DFT results

chromium palladium telluride (Cr2PdTe6) in P-31m (pressurized to 4 GPa) was studied in DFT-PBEsol, where its electronic density of states near the Fermi level (within about 0.2 eV) equals 0.418 states/eV per atom, its spin polarization ratio near the Fermi energy equals 37.40 %, its maximum spin magnetic moment on a single atom equals 2.557 μ_B, its magnetocrystalline anisotropy energy (MAE, easy axis positive) equals -0.131 meV atom⁻¹, its K_MCA (> 0 for an easy axis) equals -0.925 MJ/m³ and its M_orb for the most magnetic atomic species equals 0.017 μ_B. Within DFT-PBEsol, calcium lanthanum indium sulfide (Ca2LaInS4) in Imma (ordered Imma structure with 62% unlike-atom pairs) is found to have a mean atomic volume of 24.5 Å^3/atom. Within DFT-PBEsol, intermetallic MnPt4Ni5 in P4/m (remark: doubtful) is found to have a magnetic moment per atom of 0.00 μ_B/atom. Within MACE-MPA-0 (machine-learned potential), ordered TiV2Mo0.5W0.5C2 in Cm is found to have a Hill shear modulus of 87.56 GPa, a VRH-averaged elastic modulus E of 233.7 GPa, a VRH Poisson's ratio of 0.334, a longitudinal sound speed in the polycrystalline material of 6.922 km/s, a polycrystalline shear wave velocity of 3.453 km/s and a θD^el of 506.3 K.